Computed values

LDA predicts that Al₅BP₆ (#157) has an energy of mixing from BP and AlP in the P63mc structure of 77.65 meV/atom.